OH/NH-terminated β-Si3N4(0001) (6.0 and 6.0 nm⁻², respectively), recoil ejection of NH from the surface, kick along the outward normal to the group NH as a whole, which has 2 N-Si bonds to the surface and whose N lies 1.35 Å below the highest atom, 1.50 nm² cell at 0 K | RPBE on r²SCAN geometries (remark: not checked against measurements) | frozen-geometry removal energy E_rem of neutral NH 6.78 eV
H-passivated 2×1 Si(100) surface with each dimer atom capped by a single H, recoil ejection of H from the surface, kick along the outward normal to the H atom, which has 1 H-Si bond to the surface and is outermost, 1.18 nm² cell at 0 K | HSE06 on r²SCAN geometries (remark: the same calculation in r2SCAN missed its lab check on differences between elements' cohesive energies) | unrelaxed binding energy of H (cost of removal as a neutral atom, all atoms fixed) 3.49 eV
Si0.5Ge0.5(100)-(2×1):H surface with one H bonded to each dimer atom, recoil ejection of GeH from the surface, kick along the outward normal to the group GeH as a whole, which has 2 Ge-Ge and 1 Ge-Si bonds to the surface and whose Ge lies 1.45 Å below the highest atom, 1.22 nm² cell at 0 K | r²SCAN (remark: not checked against measurements) | frozen-geometry removal energy E_rem of neutral GeH 6.03 eV
bare AlN(10-10) slab, recoil ejection of N from the surface, kick 25° from the outward normal at a random open azimuth to the N atom, which has 3 N-Al bonds to the surface and is outermost, 0.93 nm² cell at 0 K | HSE06 on r²SCAN geometries (remark: not checked against measurements) | unrelaxed binding energy of N (cost of removal as a neutral atom, all atoms fixed) 8.84 eV